DFT results

According to r2SCAN+rVV10, Ag<sub>2</sub>AuBr<sub>6</sub> (space group P2<sub>1</sub>/c) has a Bader partial charge averaged over Ag sites of 0.60 e, a Bader partial charge averaged over Au sites of 0.53 e and a Bader partial charge averaged over Br sites of -0.29 e.
At the r²SCAN level, MgCo<sub>3</sub>P<sub>2</sub> (space group C2/m) shows a plasma frequency ω<sub>p</sub> of 2.36 eV, a root-mean-square Fermi velocity of 2.45 ×10⁵ m/s, a ρ·λ of 22.8 ×10⁻¹⁶ Ω m², a lowest free-carrier plasma energy of 1.12 eV, a highest plasma frequency ω<sub>p</sub> in any direction of 3.08 eV and a product of bulk resistivity and mean free path (ρ<sub>0λ</sub>) along the optimal axis of 13.0 ×10⁻¹⁶ Ω m².